[TASK] Ge2BiGaTe5 (#160), Al-on-Ge substitution (site 1 of 2), 25% Al doping: density of states within about 0.4 eV of the Fermi level = 0.238 states/eV per atom
[r2SCAN meta-GGA] SrCuZn3 (#15), K-on-Sr substitution, on 1 of 6 sublattice sites: density of states within about 0.4 eV of the Fermi level = 0.462 states/eV per atom
[PET-OMAD-S (machine-learned potential)] Pt4Ni4Ge5Si3 (#8), neutral Pt-on-Ge antisite (site 1 of 4), 32-atom supercell, elemental reference states: defect formation energy = 0.86 eV
[r2SCAN meta-GGA] Zn2In3 (#127), (100) face, 3.6 Å thin film: mean distance to the nearest neighbour = 2.713 Å, distance between the film's outermost nuclei = 1.842 Å, shortest distance between two atoms = 2.547 Å
[HSE12] MoCo3 (Pmmn): density of states within about 0.2 eV of the Fermi level = 0.186 states/eV per atom, spin polarisation near the Fermi level = -2.55 %, largest spin moment on one atom = 2.054 μB
[r2SCAN meta-GGA] HgZn3STe3 (#156), neutral Hg-on-Zn antisite (next to 3 S and 1 Te), calculated in a cell of 32 atoms: mean outward shift of the defect site's first shell of neighbours = 0.166 Å, largest shift of a host atom = 0.185 Å
[DD-r²SCANH] MgCd4S5 (#8): calculated widest gap near the Fermi level = 2.825 eV, calculated gap between filled and empty levels = 2.825 eV
[HISS] Cd3Hg2S4Te (#44), (010) face, 8.5 Å thin film: calculated smallest direct gap = 1.553 eV
[DFT (PBEsol)] Zn12In (I4/mmm): density of states within about 0.4 eV of the Fermi level = 0.301 states/eV per atom
[r2SCAN meta-GGA] cristobalite-type germanium dioxide (#92), neutral missing O atom, in the germanium-rich limit, using a cell of 24 atoms: defect formation energy = 0.63 eV
[r2SCAN meta-GGA] Al3Ga3As2Sb4 (#21): density = 5.872 g/cm³, mean distance to the nearest neighbour = 2.702 Å, lattice constant a = 3.102 Å, lattice constant b = 22.49 Å, lattice constant c = 7.518 Å, mean distance from Al to its 6 nearest neighbours = 2.849 Å
[vdW-DF-cx] Ba2SrCaTi4O12 (#107) (remark: doubtful): hole mass (harmonic mean over directions) = 1.307 m_e
[HSE12s] AuZn5 (#11), (010) face, 8.0 Å thin film: calculated band gap = 0.00 eV
[r2SCAN meta-GGA] Pt4Pd5Ge4 (I4/m), (101) surface, 7.4 Å film: density of states within about 0.2 eV of the Fermi level = 0.427 states/eV per atom
[r2SCAN meta-GGA] Sn2Pb2HgSe5 (#8) (remark: doubtful: the gap is so narrow that the bands may be inverted): mean electron mass = 0.17 m_e
[DFT (PBEsol)] Sn3Ge3Si (#1), neutral missing Ge atom (site 1 of 6), 42-atom supercell, elemental reference states: defect formation energy = 1.55 eV